| crystal | symmetry | case | functional | remark | result | experiment |
|---|---|---|---|---|---|---|
| InGaAsSb | R3m | Cd substituting for Ga, 1 in 7 | WC | - | density of states within about 0.4 eV of the Fermi level 0.134 states/eV per atom | - |
| SnBi₂Se₃ | No. 71 | - | DFT-PBE | - | lattice constant a 4.695 Å; lattice constant b 6.115 Å; lattice constant c 11.86 Å; density 7.546 g/cm³; mean distance to the nearest neighbour 3.057 Å; mean distance from Se to its 6 nearest neighbours 3.065 Å | - |
| ordered Cd₀.₈Zn₀.₂S₀.₄Se₀.₆ | No. 44 | - | DFT-PBEsol | - | volume 25 Å³/atom | - |
| SrO | - | (001) thin film, thickness: approx. 13 Å | HSE03 | - | electron affinity 1.1 eV | - |
| In₃P₂As | No. 156 | (112̄0) facet, 8.4 Å thin film | WC | doubtful: it includes the strain energy of another functional's geometry | surface energy 0.6 J/m2 | - |
| rutile MoO₂ | No. 136 | (001) facet, 4.7 Å thin film | DFT-PBEsol | - | work function 3.2 eV | MoO2 (P21/c): work function 5.9 eV (photoemission spectroscopy) |
| In | No. 139 | (001) facet, 6.7 Å thin film | vdW-DF-cx | doubtful | work function 4.2 eV | In (tetragonal, I4/mmm): work function 4.12 eV |
| 3C-AlN | - | point defect Cd_Al, on 1 of 27 sublattice sites | revPBE+D3 | - | net spin moment of the cell 1 μB; largest spin moment on one atom 0.144 μB | - |